First-principles data

Tl3VO4 [P-3] | r2SCAN+rVV10 | m_h* along the heaviest direction 1.30 m_0 | splitting between the top two valence bands at the VBM 0.30 eV | minimum CB to CB+1 separation ΔE_min around the CBM 0.01 eV | minimum splitting between the top two valence bands near the VBM 0.15 eV | splitting between the spin-up and spin-down conduction band minima 0.00 eV | splitting between the spin-up and spin-down valence band maxima 0.00 eV
inverse spinel magnesium indium sulfide [Imma] | r2SCAN+rVV10 | m_h* along the heaviest direction 1.64 m_0 | splitting between the top two valence bands at the VBM 0.35 eV | minimum CB to CB+1 separation ΔE_min around the CBM 0.39 eV | minimum splitting between the top two valence bands near the VBM 0.00 eV | average effective mass of the heavier carrier 1.35 m_0
SnAsPS [Pmn2₁] | r2SCAN+rVV10 | m_h* along the heaviest direction 1.75 m_0 | splitting between the top two valence bands at the VBM 0.59 eV | minimum CB to CB+1 separation ΔE_min around the CBM 0.48 eV | minimum splitting between the top two valence bands near the VBM 0.21 eV | lightest in-plane electron effective mass 0.25 m_0 | in-plane electron mass anisotropy m*_max/m*_min 1.5
bismuth arsenate (BiAsO₄) [P4/nbm] | r²SCAN | m_h* along the heaviest direction 0.80 m_0 | splitting between the top two valence bands at the VBM 0.75 eV | minimum CB to CB+1 separation ΔE_min around the CBM 2.39 eV | minimum splitting between the top two valence bands near the VBM 0.64 eV | splitting between the spin-up and spin-down conduction band minima 0.00 eV | splitting between the spin-up and spin-down valence band maxima 0.00 eV
Hg3As4O12 [P-31m] | r2SCAN+rVV10 | m_h* along the heaviest direction 1.97 m_0 | splitting between the top two valence bands at the VBM 0.45 eV | minimum CB to CB+1 separation ΔE_min around the CBM 2.01 eV | minimum splitting between the top two valence bands near the VBM 0.35 eV | splitting between the spin-up and spin-down conduction band minima 0.00 eV | splitting between the spin-up and spin-down valence band maxima 0.00 eV
ZnGa₂SiN₄ [I4̄2m] | r²SCAN | m_h* along the heaviest direction 1.83 m_0 | splitting between the top two valence bands at the VBM 0.99 eV | minimum CB to CB+1 separation ΔE_min around the CBM 0.85 eV | minimum splitting between the top two valence bands near the VBM 0.09 eV
Cs₂P₃ [Fmmm] | r²SCAN | m_h* along the heaviest direction 1.975 m_0 | splitting between the top two valence bands at the VBM 0.82 eV | electron Fermi surface complexity factor 1.4
AgMgAlCl₆ [P312] | r2SCAN+rVV10 | m_h* along the heaviest direction 3.28 m_0 | hole density-of-states effective mass 10.63 m_0 | splitting between the top two valence bands at the VBM 0.00 eV | minimum splitting between the top two valence bands near the VBM 0.00 eV
P-copper tungsten sulfide | r2SCAN+rVV10 | m_h* along the heaviest direction 1.23 m_0 | splitting between the top two valence bands at the VBM 0.00 eV | minimum CB to CB+1 separation ΔE_min around the CBM 0.51 eV | minimum splitting between the top two valence bands near the VBM 0.00 eV | average in-plane hole effective mass 1.23 m_0
copper(I) iodide-V | r2SCAN+rVV10 | m_h* along the heaviest direction 1.20 m_0 | splitting between the top two valence bands at the VBM 0.00 eV | minimum CB to CB+1 separation ΔE_min around the CBM 1.31 eV | minimum splitting between the top two valence bands near the VBM 0.00 eV [measured: CuI (γ, F-43m): hole mass = 1.4 m_e]
chalcopyrite AgGaSe2 [I-42d] | r2SCAN+rVV10 | m_h* along the heaviest direction 0.84 m_0 | splitting between the top two valence bands at the VBM 0.27 eV | minimum CB to CB+1 separation ΔE_min around the CBM 1.76 eV | minimum splitting between the top two valence bands near the VBM 0.20 eV | average effective mass of the heavier carrier 0.55 m_0 | e–h directional contrast 2.3
alpha-SnSe [Pnma] | r²SCAN | m_h* along the heaviest direction 0.71 m_0 | splitting between the top two valence bands at the VBM 0.41 eV | minimum CB to CB+1 separation ΔE_min around the CBM 0.58 eV | minimum splitting between the top two valence bands near the VBM 0.06 eV | average in-plane electron effective mass (r2SCAN) 0.17 m_0 [measured: hole mass = 0.15 m_e (orthorhombic, density-of-states)]
AgSbI₄ [P2/m] | r2SCAN+rVV10 | m_h* along the heaviest direction 13.5 m_0 | splitting between the top two valence bands at the VBM 0.45 eV | minimum CB to CB+1 separation ΔE_min around the CBM 0.66 eV | minimum splitting between the top two valence bands near the VBM 0.27 eV | maximum electron or hole effective mass over all directions 13.5 m_0 | max(m*_DOS,e, m*_DOS,h) 2.89 m_0
Zn₄BeO₅ [I4̄] | r²SCAN | m_h* along the heaviest direction 2.19 m_0 | splitting between the top two valence bands at the VBM 0.00 eV | minimum CB to CB+1 separation ΔE_min around the CBM 5.00 eV | minimum splitting between the top two valence bands near the VBM 0.00 eV
Sr₃H₄S₅ [P3̄m1] | r2SCAN+rVV10 | m_h* along the heaviest direction 6.17 m_0 | splitting between the top two valence bands at the VBM 0.00 eV | minimum CB to CB+1 separation ΔE_min around the CBM 0.52 eV | minimum splitting between the top two valence bands near the VBM 0.00 eV
KMn₂SbSe [Cmcm] | r2SCAN+rVV10 | m_h* along the heaviest direction 3.97 m_0 | splitting between the top two valence bands at the VBM 0.09 eV | minimum CB to CB+1 separation ΔE_min around the CBM 0.02 eV | minimum splitting between the top two valence bands near the VBM 0.00 eV